CdHgSSe (P3m1) (+2% biaxial strain in the (0001) plane) was studied in PBE, where its mean atomic volume equals 29.1 A^3/atom.